formula; space group; system; theory; remark; result
H interstitial in an amorphous In-Ga mixed oxide (In:Ga = 1:1 by moles of metal); -; realization no. 2 of the 180-atom cell, electron chemical potential at the CBM, atomic reference ½H₂; DD-PBE0; "a learned potential made the glass; not checked against measurements"; "defect formation energy at the lowest-energy site, q = +1 -0.76 eV; formation energy at the energetically preferred site for net charge -1, taking only the hydride form for the -1 state 0.63 eV"
Al on the Ti site at the (011) twin boundary in C54 TiSi₂; -; solute coverage of one atom per 1.13 nm², a < b < c setting; DFT-r2SCAN; not checked against measurements; segregation energy at the most stable site, relative to a substitutional site in bulk TiSi₂ (negative = favorable segregation) -0.52 eV
wet-etch step in which aqueous HF₂⁻ breaks the Si-O bond of the SiO₂ cluster model SiF₃-OSi(OH)F₂; -; 3 additional explicit H₂O, etchant at 1 mol L⁻¹, associative reaction path; ωB97M-V/C-PCM//B3LYP-D4; this method missed its lab check; Gibbs free energy of the product complex relative to the separated reactants at 25 °C -58.3 kJ mol⁻¹
bare Mo(110) surface; -; "C atom (bonded to H and 2 C; one of 2 alike) of intact adsorbed MgCp2, areal coverage of 0.89 per square nanometer"; r2SCAN ΔSCF on r2SCAN+rVV10 geometries; "not checked against measurements; partly dissociated, with a bond stretched by over 18%"; "core-level C 1s binding-energy shift (relative to C bonded to H, 2 C and Mg in gaseous MgCp2, after adding the adsorbate-free surface's work function) -1.02 eV; initial-state part of the C 1s shift (relative to C bonded to H, 2 C and Mg in gaseous MgCp2, after adding the adsorbate-free surface's work function) 1.63 eV; final-state (screening) part of the C 1s shift (relative to C bonded to H, 2 C and Mg in gaseous MgCp2, after adding the adsorbate-free surface's work function) -2.65 eV"
F_O in a-InGaZnO₄ (cooling rate 270 K/ps); -; on O site, pre-defect bond distances to Zn/In/In = 1.93/2.06/2.13 Å, E_C − E_F = 0, w.r.t. ½F₂ and ½O₂; HSE06 (relaxed in HSE06); "a learned potential made the glass; not checked against measurements; one site in one model"; "charged-state formation energy (q = +1) -1.49 eV; charged-state formation energy (q = -1) 0.59 eV"
[AsO₃(OH)]²⁻ in aqueous solution; -; singlet tetrahedral complex; B3LYP-D4/C-PCM with 12 explicit outer waters; -; "average As–O distance to the oxo ligands 1.692 Å; average As–O distance to the hydroxo ligands 1.774 Å; average number of H-bonds donated to outer-shell waters 1; mean number of HOH···solute hydrogen bonds from the outer waters 8.3"
Mg and Zr co-doped wurtzite AlN (8.33% and 8.33% of cation sites, respectively); -; (0001) thin film under -2% biaxial strain, one quasirandom Al₄₀Mg₄Zr₄N₄₈ supercell; r2SCAN+rVV10; -; "average Born dynamical charge of Al transverse to the c axis 2.56 e; mean transverse (Born) effective charge Z*_T of Al for displacement and polarization along c 2.70 e; average Born dynamical charge of Mg transverse to the c axis 1.84 e; mean transverse (Born) effective charge Z*_T of Mg for displacement and polarization along c 2.05 e; average Born dynamical charge of Zr transverse to the c axis 3.86 e; mean transverse (Born) effective charge Z*_T of Zr for displacement and polarization along c 4.14 e"
Si(100) (2×1) reconstructed surface with every dimer atom capped by one H; -; reaction MoOF4 → MoOF3* + F* (opening one of the surface's Si-Si bonds), in-plane cell area 1.18 nm²; optB88-vdW//r2SCAN+rVV10; not checked against measurements; energy of the adsorbed products relative to the separated reactants -0.53 eV
beta-Si₃N₄; -; interstitial C (Cᵢ), charge 0, spin 1, about Cs symmetry, nucleus: N with 3 Si at 1.72 to 1.74 Å, 4.03 Å from the atom with the most spin, mean of 2 alike; r2SCAN on HSE06 geometries; -; "¹⁴N quadrupole coupling constant e²qQ/h -2.26 MHz; spin density integrated over the atom's Voronoi cell 0.015 electrons"
step in which adsorbed CH₂ and adsorbed O react to give adsorbed CH and adsorbed OH on Rh(211); -; -; optB88-vdW//rev-vdW-DF2; the same calculation in rev-vdW-DF2 missed its lab check; E_TS − E_IS, with the reactants adsorbed separately as the initial state 1.06 eV
AlMe2Cl adsorbed on Ge(100)-(2×1), with one Cl on each dimer atom; -; coverage 0.78 per nm², reacted: split into AlCH3Cl2 (with Cl from the surface, on Cl) and CH3 (on Ge), 1 Al-C bond opened; r2SCAN+rVV10; "not checked against measurements; counts from the monomer, though the vapour can be largely dimers; other products may be lower"; ΔE_ads, reactive, from the gas phase (exothermic < 0) -1.65 eV
aqueous conversion of [Ce(NH2OH)(H2O)7]³⁺ (dodecahedral, doublet, ligand bound by 1 O on N, protonated at amine N) to [Ce(NH2OH)(H2O)8]³⁺ (capped square antiprismatic, doublet, ligand bound by 1 O on N, protonated at amine N); -; "balanced by liquid water; ligand, in any protonation state: hydroxylamine"; r2SCAN-D4/SMD//B3LYP-D4 with no outer waters; "not checked against measurements; Ce's f orbital was held fixed, which can move it by several kJ/mol"; standard Gibbs energy change (ΔG°, 25 °C) -4.9 kJ mol⁻¹
hydroxylated monoclinic HfO2(-111), with 2.3 terminal OH and 2.3 bridging OH per nm²; -; "C atom (bonded to 3 H and C; one of 3 alike) of intact adsorbed GaEt3, coverage 0.76 per nm²"; r2SCAN ΔSCF on r2SCAN+rVV10 geometries; its lab check passed, but had no case like this; C 1s core-electron binding energy (CEBE) from the adsorbate-free substrate's vacuum level on a scale anchored to one measured line 289.44 eV
bare Cu(111) surface; -; "surface Cu atom (bonded to 9 Cu, and to Ta of the adsorbate; 0.1 Å below the adsorbate-free surface's top heavy atom) beside intact adsorbed TaCl5, areal coverage of 1.14 per square nanometer"; r2SCAN+rVV10; -; "smallest bonded Cu–Cu distance 2.41 Å; largest bonded Cu–Cu distance 2.56 Å; r(Cu_surf–Ta_ads) 2.55 Å"
cubic CuZn; Pm-3m; shear displacement of 1/2[11-1] across the (112) slip plane; DFT-r2SCAN; not checked against measurements; "unstable stacking-fault energy, relaxed only along the normal 478 mJ/m²; normalized displacement at the GSFE curve maximum, with atoms relaxed only normal to the fault plane 0.5; theoretical shear strength from the maximum slope of the γ-surface slip path, with relaxation only perpendicular to the slip plane 6.00 GPa; generalized stacking fault energy (GSFE) at the end of the slip path, relaxed only normal to the fault plane 134 mJ/m²"
otherwise hydrogen-covered AlN(0001) surface; -; "reaction H2(g) + C2H5* → H* + C2H6(g) (exchange with a surface group; the molecule's H atom bonds to the surface group's C atom, and the rest of the molecule stays on the surface) at a surface Al atom, 0.75 ML H coverage, H on an adjacent Al, 1.00 nm² surface cell"; r2SCAN+rVV10; the saddle covers only part of the step; "Bader partial charge of the reacting aluminum atom at the transition state 2.47 e; Bader partial charge of the reacting carbon atom at the transition state -0.64 e"